Simulation summary

crystal & space group & functional & result \\
\hline
Cs2 Cu3 Se3 & Cm & DFT (PBEsol) & crystal density 4.96 g/cm^3; density of states at the Fermi energy 0.26 per eV per atom \\
Lu7Te & Cmcm & r2SCAN+rVV10 & crystal density 10.16 g/cm^3; E$_{compound}$ − E$_{competing}$ phases 13 meV/atom; cohesive energy 4.67 eV per atom; density of states at the Fermi energy 0.95 per eV per atom \\
Pd5 Th3 & P$\bar{6}$2m & r2SCAN+rVV10 & crystal density 11.81 g/cm^3; E$_{compound}$ − E$_{competing}$ phases -6 meV/atom; cohesive energy 6.03 eV per atom; density of states at the Fermi energy 0.52 per eV per atom \\
Ru2 Ta3 V1 & Cmmm & DFT (PBE) & crystal density 13.93 g/cm^3; E$_{compound}$ − E$_{competing}$ phases -50 meV/atom; cohesive energy 7.55 eV per atom; density of states at the Fermi energy 0.43 per eV per atom \\
Cs3K4I & R-3m & DFT (r2SCAN) & crystal density 1.53 g/cm^3; E$_{compound}$ − E$_{competing}$ phases 68 meV/atom; cohesive energy 1.21 eV per atom; density of states at the Fermi energy 0.78 per eV per atom \\
Ca5 P8 & C2/m & r2SCAN+rVV10 & crystal density 2.57 g/cm^3; cohesive energy 4.11 eV per atom \\
Hf2TiPb & I4/mmm & DFT (r2SCAN) & crystal density 12.00 g/cm^3; E$_{compound}$ − E$_{competing}$ phases 22 meV/atom; cohesive energy 5.15 eV per atom; density of states at the Fermi energy 0.72 per eV per atom \\
Li1 N2 Ni2 Sr1 & Amm2 & r2SCAN+rVV10 & crystal density 4.46 g/cm^3; E$_{compound}$ − E$_{competing}$ phases 111 meV/atom; cohesive energy 4.21 eV per atom; density of states at the Fermi energy 0.35 per eV per atom \\